DFT results

crystal  space group  system  theory  result
In$_6$AlAs$_4$Sb$_3$  Imm2, #44  -1% biaxial strain in the (001) plane  PBE+D3(BJ)  E$_{strained}$ − E$_{unstrained}$ 1.297 meV per atom; mean in-plane stress σ$_∥$ (positive = tensile) -0.685 GPa
CdGa5P4  R3m  -  SevenNet-0 (machine-learned potential)  volume 22.2 A^3/atom
Li2Mn3VO8  R-3m  -  PBE+U  net magnetization 0.86 μB per atom
Hf$_2$WTiO$_8$  Pm, #6  -2.4% biaxial strain in the (001) plane  PBEsol  largest W–ligand distance in the first coordination shell 2.037 Å; ε$_{zz}$ (z normal to the (001) plane) 3.035 %